a-InGaZnO₄ model prepared by cooling at 270 K/ps, O atom (bonded to 1 In, 1 Ga and 2 Zn; 2.31 Å from the defect) at an O vacancy (charge 0; the missing O was bonded to 1 In and 2 Ga; nearest metals Ga at 1.4 Å, Ga at 1.5 Å, In at 2.3 Å, In at 3.3 Å and In at 3.7 Å); HSE06 on r2SCAN geometries (remark: such values missed their lab check; a learned potential made the glass; includes a lasting rearrangement of the glass); C_Q (e²qQ/h) of ¹⁷O: -0.88 MHz